## (101)-oriented tetragonal BaNiAuP surface in P4/nmm, 7.3-Å-thick slab
PET-MAD-S 1.6 (machine-learned potential) results
surface formation energy: 0.73 J m-2

## (100)-oriented orthorhombic YPt2Si surface in Pnma, 7.3-Å-thick slab
r²SCAN results
surface formation energy: 1.87 J m-2

## (110)-oriented cubic Na2LiCoH6 surface in Fm-3m, 4.9-Å-thick slab
SOGGA results
remark: doubtful: it includes the strain energy of another functional's geometry
surface formation energy: 0.61 J m-2

## (10-11)-oriented rhombohedral Ga2Al3 surface in R-3m, 5.0-Å-thick slab
HSE06 results
remark: doubtful: it includes the strain energy of another functional's geometry
surface formation energy: 0.66 J m-2

## V2MoB4 in Immm, (100) surface, 6.0 Å film
r2SCAN+SOC results
remark: doubtful: it includes the strain energy of another functional's geometry
surface formation energy: 3.57 J m-2

## (010)-oriented monoclinic MgSnZn2O4 surface in Cm, 8.4-Å-thick slab
PBEsol results
surface formation energy: 0.53 J m-2

## (111)-oriented L12 Fe3Ni surface, 8.0-Å-thick slab
r²SCAN results
remark: doubtful: it includes the strain energy of another functional's geometry
surface formation energy: 2.11 J m-2

## (110)-oriented monoclinic Zr8N3O2 surface in C2/m, 5.5-Å-thick slab
PBEsol results
surface formation energy: 1.95 J m-2

## (101)-oriented tetragonal Ti2Pd3Ag surface in P4/mmm, 11.0-Å-thick slab
EAM (force field) results
surface formation energy: 1.54 J m-2

## Ti2CoIn in C2/m, (100) surface, 12.3 Å film
LDA results
remark: doubtful: it includes the strain energy of another functional's geometry
surface formation energy: 1.89 J m-2

## tetrataenite (FeNi), (110) surface, 8.7-Å-thick slab
PBEsol results
surface formation energy: 2.74 J m-2

## UOSe in P4/nmm, (100) surface, 5.7 Å film
PBEsol results
surface formation energy: 1.18 J m-2

## (001)-oriented α-dimagnesium tricarbide surface, 9.3-Å-thick slab
HISS results
remark: doubtful: it includes the strain energy of another functional's geometry
surface formation energy: 1.12 J m-2

## CaNbRh2 in P4/mmm, (110) surface, 11.1 Å film
r2SCAN+D3(BJ) results
surface formation energy: 1.69 J m-2

## (110)-oriented tetragonal MoCo2Al surface in P4/mmm, 7.6-Å-thick slab
HSE06 results
remark: doubtful: it includes the strain energy of another functional's geometry
surface formation energy: 3.02 J m-2

## (10-10)-oriented hexagonal ZrCuAl surface in P-62m, 22.7-Å-thick slab
BEEF-vdW results
remark: doubtful: it includes the strain energy of another functional's geometry
surface formation energy: 2.06 J m-2